Relaxed structures from a DFT study of interstitial Co in MgZn3Se4 (P-43m)

They can include metastable forms and reference structures, such as a clean host or a free molecule. Learned potentials proposed many of the starting structures, and made any amorphous part.

A periodic cell (CoMg6Se24Zn18, charge -3), relaxed in HSE06 with forces of up to 0.13 eV/Å left:
49
Lattice="-5.7376 -5.7376 5.7376 -5.7376 5.7376 5.7376 -5.7376 0 -11.4751" pbc="T T T"
Se -9.952 -1.531 -7.204
Se -7.287 1.537 -7.25
Mg -11.37 -0.029 -5.806
Mg -5.758 0.105 -5.816
Zn -8.532 2.972 -5.676
Se -10.324 -4.167 -4.304
Se -7.347 -1.099 -4.345
Se -10.074 1.596 -4.33
Zn -6.032 -2.763 -3.022
Zn -11.602 -2.747 -2.873
Zn -2.842 -0.036 -2.948
Zn -8.696 0.19 -2.853
Zn -5.718 2.707 -2.879
Zn -11.565 2.953 -2.945
Se -13.018 1.527 -1.685
Se -4.33 -1.478 -1.596
Se -15.711 -1.421 -1.5
Se -10.106 -1.342 -1.48
Se -10.056 4.28 -1.487
Se -7.241 1.499 -1.363
Se -7.271 -4.339 -1.2
Zn -8.682 -2.771 -0.07
Mg -5.717 -0.019 -0.05
Mg -11.638 0.161 -0.033
Zn -8.748 2.825 0.086
Zn -13.549 2.054 0.894
Se -9.953 -4.294 1.417
Se -7.149 -1.494 1.406
Se -1.557 -1.401 1.36
Se -4.266 1.484 1.407
Se -7.178 4.215 1.438
Se -12.782 -1.54 1.554
Se -9.948 1.288 1.555
Co -12.297 0.765 2.325
Zn -5.654 -2.815 2.825
Zn -14.495 0.181 2.807
Zn -8.463 -0.043 2.853
Zn -2.965 -0.019 2.88
Zn -5.71 2.866 2.866
Se -7.184 -4.278 4.157
Se -9.95 -1.533 4.205
Se -7.149 1.48 4.299
Mg -11.458 -0.1 5.625
Zn -8.671 2.888 5.647
Mg -5.777 -5.716 5.667
Zn -8.565 -2.899 5.654
Se -7.247 -1.405 7.085
Se -10.059 1.456 7.078
Zn -8.629 0.056 8.475

A periodic cell (CoMg6Se24Zn18, charge -2, net moment 1 μB), relaxed in HSE06:
49
Lattice="-5.7376 -5.7376 5.7376 -5.7376 5.7376 5.7376 -5.7376 0 -11.4751" pbc="T T T"
Se -7.285 1.51 -7.273
Se -9.938 -1.524 -7.19
Mg -5.769 0.09 -5.819
Zn -8.609 2.911 -5.752
Se -10.246 -4.218 -4.295
Se -7.293 -1.183 -4.324
Se -10.073 1.553 -4.326
Zn -5.929 -2.775 -2.995
Zn -11.557 2.933 -2.952
Zn -11.579 -2.794 -2.897
Zn -2.872 -0.006 -2.914
Zn -8.676 0.136 -2.876
Zn -5.732 2.765 -2.886
Se -13.011 1.533 -1.651
Se -4.324 -1.473 -1.56
Se -10.085 -1.382 -1.506
Se -10.056 4.286 -1.503
Se -7.235 1.503 -1.414
Se -7.279 -4.302 -1.226
Mg -5.738 -0.003 -0.051
Mg -11.603 0.125 -0.086
Zn -8.698 -2.748 -0.016
Zn -8.695 2.88 0.012
Zn -13.521 2.042 0.888
Se -9.986 -4.278 1.425
Se -7.168 -1.47 1.425
Se -1.54 -1.403 1.37
Se -4.288 1.497 1.399
Se -12.842 -1.563 1.462
Se -9.913 1.332 1.467
Se -7.216 4.233 1.465
Co -12.199 0.708 2.365
Zn -14.463 0.107 2.806
Zn -5.664 -2.784 2.86
Zn -8.496 -0.019 2.86
Zn -2.979 -0.025 2.859
Zn -5.729 2.864 2.86
Se -7.218 -4.237 4.175
Se -10.02 -1.459 4.218
Se -7.173 1.481 4.291
Mg -5.792 -5.697 5.662
Zn -8.606 -2.857 5.668
Mg -11.481 -0.049 5.75
Mg -5.652 -0.035 5.653
Zn -8.655 2.893 5.672
Se -7.24 -1.412 7.1
Se -10.044 1.488 7.132
Zn -8.618 0.046 8.506
Se -10.009 -1.417 9.964

A periodic cell (CoMg6Se24Zn18, charge +4, net moment 5 μB), relaxed in HSE06:
49
Lattice="-5.7376 -5.7376 5.7376 -5.7376 5.7376 5.7376 -5.7376 0 -11.4751" pbc="T T T"
Se -7.195 1.416 -7.23
Zn -8.605 -2.699 -5.743
Mg -5.741 -0.002 -5.727
Zn -8.603 2.7 -5.746
Se -9.974 -4.344 -4.337
Se -7.172 -1.46 -4.261
Se -10.013 1.417 -4.256
Zn -11.305 3.018 -3.023
Zn -8.551 -0.01 -2.881
Zn -2.898 -0.008 -2.877
Zn -11.636 -2.723 -2.727
Zn -5.538 2.706 -2.714
Se -7.174 -4.243 -1.454
Se -9.938 -1.523 -1.515
Se -4.285 -1.445 -1.463
Se -7.216 1.492 -1.478
Se -15.707 -1.402 -1.393
Se -12.973 1.395 -1.406
Se -10.005 4.258 -1.426
Zn -8.55 -2.87 0.03
Co -14.342 0.017 -0.008
Mg -11.247 -0.007 -0.005
Mg -5.737 0.017 0.002
Mg -0.225 -0.012 -0.003
Zn -8.569 2.873 0.026
Se -9.994 -4.272 1.427
Se -12.98 -1.4 1.384
Se -7.197 -1.455 1.474
Se -9.955 1.501 1.5
Se -4.255 1.489 1.476
Se -7.214 4.316 1.463
Zn -5.929 2.702 2.706
Zn -5.741 -2.872 2.871
Zn -8.578 -0.001 2.862
Zn -2.917 -0.013 2.875
Zn -11.464 2.869 2.858
Zn -14.318 0 3.025
Se -7.262 -4.241 4.232
Se -4.304 -1.459 4.258
Se -10 -1.416 4.272
Se -7.221 1.469 4.306
Zn -8.641 -2.866 5.702
Mg -11.47 0.014 5.739
Mg -5.736 -0.004 5.716
Zn -8.663 2.862 5.702
Se -7.206 -1.481 7.158
Se -10.034 1.491 7.193
Se -7.273 4.209 7.247
Zn -8.623 0 8.442

A periodic cell (CoMg6Se24Zn18, charge -1, net moment 2 μB), relaxed in HSE06 with forces of up to 0.15 eV/Å left:
49
Lattice="-5.7376 -5.7376 5.7376 -5.7376 5.7376 5.7376 -5.7376 0 -11.4751" pbc="T T T"
Se -7.281 1.508 -7.291
Se -9.934 -1.532 -7.178
Mg -5.786 0.097 -5.828
Zn -8.662 2.878 -5.806
Se -10.194 -4.226 -4.304
Se -7.3 -1.206 -4.341
Se -10.081 1.545 -4.321
Zn -5.873 -2.683 -3.026
Zn -11.571 2.926 -2.952
Zn -11.569 -2.804 -2.908
Zn -2.877 0.01 -2.901
Zn -8.683 0.129 -2.884
Zn -5.736 2.795 -2.889
Se -13.001 1.525 -1.609
Se -4.315 -1.456 -1.537
Se -10.06 -1.41 -1.512
Se -10.075 4.279 -1.488
Se -7.23 1.494 -1.443
Se -7.239 -4.297 -1.269
Mg -11.564 0.095 -0.11
Zn -8.702 -2.757 0.01
Mg -5.742 0.013 -0.037
Zn -8.65 2.904 -0.034
Zn -13.503 2.054 0.884
Se -10.008 -4.276 1.42
Se -12.913 -1.555 1.447
Se -7.178 -1.468 1.423
Se -1.538 -1.403 1.379
Se -4.29 1.501 1.406
Se -9.911 1.399 1.478
Se -7.235 4.242 1.466
Co -12.157 0.687 2.396
Zn -14.524 0.048 2.786
Zn -5.668 -2.779 2.877
Zn -8.504 -0.016 2.869
Zn -2.994 -0.034 2.859
Zn -5.742 2.858 2.855
Se -7.222 -4.229 4.187
Se -10.023 -1.455 4.217
Se -7.18 1.478 4.29
Mg -5.658 -0.042 5.649
Mg -5.797 -5.7 5.664
Zn -8.605 -2.858 5.684
Zn -8.645 2.881 5.686
Mg -11.458 -0.06 5.786
Se -7.234 -1.411 7.114
Se -10.036 1.492 7.153
Zn -8.617 0.042 8.528
Se -10.032 -1.417 9.958

A periodic cell (CoMg6Se24Zn18, charge +3, net moment 4 μB), relaxed in DD-RSH-CAM:
49
Lattice="-5.7376 -5.7376 5.7376 -5.7376 5.7376 5.7376 -5.7376 0 -11.4751" pbc="T T T"
Se -7.192 1.419 -7.225
Zn -8.601 -2.716 -5.744
Mg -5.733 0 -5.743
Zn -8.606 2.713 -5.742
Se -10.017 -4.299 -4.302
Se -7.168 -1.442 -4.267
Se -10.02 1.417 -4.257
Zn -8.568 -0.012 -2.866
Zn -2.891 -0.005 -2.902
Zn -11.391 2.934 -2.948
Zn -11.555 -2.807 -2.799
Zn -5.644 2.794 -2.8
Se -9.966 -1.506 -1.494
Se -4.279 -1.439 -1.458
Se -7.201 1.475 -1.462
Se -7.172 -4.251 -1.448
Se -15.755 -1.439 -1.444
Se -12.927 1.437 -1.442
Se -10.018 4.249 -1.43
Zn -8.568 -2.872 0.018
Co -14.342 0 -0.004
Mg -11.286 -0.001 -0.001
Mg -5.734 0.009 0.003
Mg -0.186 -0.005 -0.007
Zn -8.568 2.873 0.016
Se -10.019 -4.268 1.433
Se -12.93 -1.44 1.437
Se -7.206 -1.451 1.47
Se -9.966 1.493 1.494
Se -4.273 1.477 1.464
Se -7.197 4.306 1.462
Zn -5.826 2.79 2.793
Zn -11.47 2.872 2.85
Zn -5.727 -2.868 2.873
Zn -8.588 0 2.878
Zn -2.898 -0.009 2.862
Zn -14.331 -0.002 3.017
Se -7.253 -4.249 4.235
Se -10.02 -1.428 4.275
Se -4.305 -1.442 4.263
Se -7.201 1.471 4.299
Zn -8.643 -2.867 5.709
Mg -11.47 0.009 5.739
Mg -5.746 -0.003 5.729
Zn -8.639 2.865 5.709
Se -7.193 -1.494 7.161
Se -10.032 1.483 7.187
Se -7.246 4.231 7.227
Zn -8.607 -0.002 8.452

A periodic cell (CoMg6Se24Zn18, charge +2, net moment 3 μB), relaxed in DD-RSH-CAM with forces of up to 0.10 eV/Å left:
49
Lattice="-5.7376 -5.7376 5.7376 -5.7376 5.7376 5.7376 -5.7376 0 -11.4751" pbc="T T T"
Se -7.186 1.416 -7.221
Se -10.023 4.284 -7.184
Zn -8.605 -2.728 -5.742
Mg -5.732 0 -5.722
Zn -8.604 2.726 -5.743
Se -10.029 -4.295 -4.288
Se -7.166 -1.458 -4.267
Se -10.022 1.417 -4.263
Zn -11.36 2.975 -2.976
Zn -8.561 -0.004 -2.872
Zn -2.893 -0.003 -2.868
Zn -11.577 -2.77 -2.777
Zn -5.598 2.759 -2.761
Se -7.165 -4.257 -1.452
Se -9.959 -1.494 -1.494
Se -4.287 -1.442 -1.458
Se -12.92 1.444 -1.456
Se -7.198 1.472 -1.465
Se -10.017 4.263 -1.425
Zn -8.565 -2.869 0.018
Co -14.342 0.003 -0.006
Mg -11.293 -0.002 -0.004
Mg -5.738 0.007 -0.002
Mg -0.181 -0.004 -0.004
Zn -8.575 2.868 0.019
Se -10.003 -4.275 1.431
Se -12.924 -1.453 1.439
Se -1.514 -1.495 1.488
Se -7.188 -1.443 1.452
Se -9.972 1.482 1.482
Se -4.275 1.471 1.458
Se -7.201 4.31 1.459
Zn -5.874 2.756 2.754
Zn -5.765 -2.865 2.855
Zn -8.58 -0.003 2.865
Zn -2.912 -0.005 2.867
Zn -11.445 2.872 2.875
Zn -14.327 0.005 3.012
Se -7.238 -4.254 4.25
Se -4.309 -1.457 4.264
Se -10.012 -1.425 4.276
Se -7.208 1.463 4.303
Zn -8.636 -2.868 5.713
Mg -11.476 0.002 5.737
Mg -5.743 0 5.72
Zn -8.647 2.867 5.713
Se -7.193 -1.477 7.158
Se -10.045 1.479 7.184
Zn -8.617 0.006 8.456

A periodic cell (CoMg6Se24Zn18, charge +1, net moment 2 μB), relaxed in DD-RSH-CAM with forces of up to 0.20 eV/Å left:
49
Lattice="-5.7376 -5.7376 5.7376 -5.7376 5.7376 5.7376 -5.7376 0 -11.4751" pbc="T T T"
Se -7.193 -1.453 -9.989
Se -7.207 1.477 -7.176
Zn -8.729 -2.76 -5.852
Mg -5.769 0.019 -5.708
Zn -8.627 2.899 -5.733
Mg -11.478 5.729 -5.731
Se -9.983 -4.278 -4.272
Se -7.21 -1.506 -4.268
Se -12.946 -1.442 -4.259
Se -10.024 1.478 -4.27
Zn -11.503 -2.88 -2.881
Zn -8.607 0.017 -2.882
Zn -2.852 0.042 -2.871
Zn -11.508 2.844 -2.853
Zn -5.625 -2.76 -2.749
Se -7.2 -4.28 -1.495
Se -9.953 -1.53 -1.529
Se -7.222 1.479 -1.463
Se -4.226 -1.379 -1.38
Se -12.952 1.446 -1.377
Se -10.092 4.226 -1.384
Mg -11.381 -0.11 -0.101
Zn -8.605 -2.886 0.016
Mg -5.769 0.043 0.028
Zn -8.621 2.85 0.035
Se -10.04 -4.264 1.47
Se -12.941 -1.387 1.462
Se -7.23 -1.443 1.455
Se -10.106 1.445 1.467
Co -12.994 1.524 1.518
Se -4.288 1.486 1.465
Se -7.22 4.287 1.458
Zn -5.776 -2.873 2.85
Zn -11.486 -2.842 2.885
Zn -8.644 -0.009 2.885
Zn -2.865 0.041 2.855
Zn -5.761 2.873 2.869
Zn -14.454 -0.108 2.976
Se -4.359 -1.379 4.222
Se -7.192 -4.267 4.303
Se -10.032 -1.459 4.296
Se -7.234 1.471 4.266
Se -4.303 4.274 4.285
Zn -8.611 -2.86 5.749
Mg -11.476 -0.003 5.746
Mg -5.784 0.043 5.754
Zn -8.596 2.859 5.775
Se -10.026 1.459 7.215
Zn -8.633 -0.01 8.632

A periodic cell (CoMg6Se24Zn18, net moment 1 μB), relaxed in DD-RSH-CAM with forces of up to 0.19 eV/Å left:
49
Lattice="-5.7376 -5.7376 5.7376 -5.7376 5.7376 5.7376 -5.7376 0 -11.4751" pbc="T T T"
Se -9.933 -1.558 -7.179
Se -7.261 1.446 -7.166
Zn -8.397 -3.088 -5.915
Mg -11.401 -0.073 -5.75
Mg -5.689 0.06 -5.782
Zn -8.616 2.878 -5.736
Se -9.998 1.46 -4.309
Se -10.272 -4.436 -4.133
Se -7.064 -1.187 -4.114
Co -8.297 -3.182 -3.455
Zn -11.443 2.892 -2.959
Zn -2.87 0.003 -2.875
Zn -5.741 2.855 -2.883
Zn -11.587 -2.854 -2.809
Zn -8.617 0.134 -2.773
Se -12.842 1.305 -1.738
Se -7.215 -4.273 -1.436
Se -4.224 -1.469 -1.432
Se -10.025 -1.448 -1.449
Se -7.175 1.53 -1.38
Se -10.036 4.217 -1.419
Zn -8.599 -2.825 0.038
Mg -5.713 -0.004 -0.012
Mg -11.546 0.072 0.02
Zn -8.605 2.88 0.072
Se -9.991 -4.255 1.457
Se -12.941 -1.466 1.46
Se -7.161 -1.445 1.465
Se -10.004 1.44 1.488
Se -4.268 1.439 1.467
Se -7.183 4.284 1.487
Zn -5.702 -2.868 2.859
Zn -14.394 -0.091 2.877
Zn -8.576 -0.012 2.881
Zn -2.877 -0.041 2.87
Zn -5.73 2.84 2.873
Zn -11.406 2.909 2.863
Se -7.188 -4.277 4.234
Se -10.003 -1.482 4.256
Se -7.148 1.412 4.294
Zn -8.615 -2.926 5.703
Mg -11.48 -0.055 5.701
Zn -8.58 2.813 5.733
Mg -5.788 5.682 5.664
Se -7.199 -1.515 7.118
Se -10.054 1.437 7.137
Se -7.217 4.261 7.168
Zn -8.654 -0.079 8.456
Se -10.004 -1.466 9.982
